DFT results

Compound; System; Theory; Remark; net atomic charge of the reacting Ge in the TS from Bader analysis [e]; net atomic charge of the reacting O in the TS from Bader analysis [e]; net atomic charge of the reacting C in the TS from Bader analysis [e]; net atomic charge of the reacting F in the TS from Bader analysis [e]
pristine rutile GeO2(110); etch step CHF3(g) → CHF2 (on 1 O) + F (on 1 Ge) (CHF3 breaking its C-F bond), 1.07 nm² cell; r2SCAN+rVV10; "sensitive to the slab's thickness; charges from the smooth valence density"; 2.59; -1.25; 1.58; -0.72